DFT results

formula; system; theory; remark; result
polar orthorhombic (Pca21) ZrO₂ with Ba on 3.12% of the cation sites and W on 3.12% of the cation sites; stress-free, one quasi-random Zr30BaWO64 cell; r²SCAN+rVV10; -; "mean static permittivity (at fixed strain) 27.6; static permittivity along the long axis a (at fixed strain) 23.0; static permittivity along b (at fixed strain) 30.1; static permittivity along the polar axis c (at fixed strain) 29.7"
reaction Rh(C2H4)2(acac)* → Rh(C2H4)(acac)* + C2H4* on Rh(211) precovered with 11.2 H per nm²; 1.78 nm² cell, acac: acetylacetonate; harmonic transition-state theory on RPBE//rev-vdW-DF2; "DFT didn't follow the whole path; may be too fast, as any rise to the separated fragments isn't counted"; log10 of the reaction probability per collision from the gas (300 °C, if the layer doesn't block it) -14.8
a-In–Ga–Zn–O with cation ratio In:Ga:Zn = 1:1:2; "O atom (neighbours Zn at 1.93 Å (which has 4 O), Zn at 1.96 Å (4 O), In at 2.03 Å (5 O); 3.91 Å from the defect) at an O vacancy holding one H (charge +1; as H on metal; the missing O was bonded to 1 In and 2 Zn; nearest metals Zn at 1.9 Å, Zn at 1.9 Å, In at 2.8 Å, Ga at 3.2 Å and Ga at 3.4 Å)"; r2SCAN; "such values missed their lab check; a learned potential made the glass"; "quadrupole coupling C_Q of ¹⁷O 4.81 MHz; field-gradient asymmetry η 0.58"
gas-phase dissociation Hf(OMe)4(NMe3) → Hf(OMe)4 + NMe3; -; B2GP-PLYP-D3(BJ)//ωB97X-D3(BJ); not checked against measurements; bond dissociation energy at 0 K 0.85 eV